r2SCAN predicts that Cd₂HgSeTe₂ (P3m1) has a formation enthalpy of -0.45 eV atom⁻¹.